r2SCAN meta-GGA run on H interstitial in low-density amorphous InGaZnO4 (5.24 g/cm³), two H–In bonds (1.84 Å, 1.87 Å), first O neighbour of H at 2.40 Å, defect in the -1 charge state (remark: a learned potential made the glass; this method's wavenumbers just missed their lab check) finished: highest harmonic vibrational frequency of H = 1525 1/cm, Bader atomic charge of H = -0.39 e